Calculated properties

Ba2InAsO6 in Fm-3m; DFT-LDA; formation energy: -2.39 eV/atom
NbRu2Al in Fm-3m; WC; density of states within about 0.2 eV of the Fermi level: 0.081 states/eV per atom
SrAuO2 in C2/m; r²SCAN+D4; volume: 15.7 Å³/atom
Hf2ZrTiS4Se4 in C2/m, monoclinic; r²SCAN+D3(BJ) (remark: without LO-TO splitting); highest zone-center phonon frequency: 319 cm-1